According to ωB97M-V/SMD//B3LYP-D4, the first transition state in the aqueous cleavage of the Si-O bond of Si(OH)3-OAs(OH)2 (a cluster model of arsenic-doped oxide) by OH⁻ with N(CH3)4⁺ (3 further explicit waters, etchant at 1 mol/L, its parts already together, associative path; at this point: Si-O forms and H transfer) has a Si–O(leaving group) Wiberg bond index of 0.69, an IAO net charge q(Si) of the central atom of 1.84 e, an IAO charge on the leaving O of -0.97 e and a WBI of the forming Si–O bond of 0.43.